First-principles data

compound & symmetry & system & functional & result \\
\hline
TiNb$_4$AlC$_2$ & P-6m2, no. 187 & (11-20) face, 4.6 Å thin film & DFT-PBEsol & nearest-neighbor distance averaged over all atoms 2.247 angstrom; separation of the film's two opposite outermost atomic planes 3.057 angstrom; shortest interatomic distance 2.059 angstrom \\
CdI2-type iron(II) bromide & - & sheet, layer number N = 1 & rev-vdW-DF2 & nearest-neighbor distance averaged over all atoms 2.602 angstrom; z$_{max}$ − z$_{min}$ of the atomic positions 3.021 angstrom; cell parameter a 3.670 angstrom \\